DFT results

orthorhombic Sb2Se3 (Pnma, #62), Ag interstitial defect by HSE06 -> r_min(Ag–Se), charge state q = +3 2.53 Å, r_min(Ag–Se), charge state q = +1 2.51 Å, r_min(Ag–Se), charge state q = -1 2.63 Å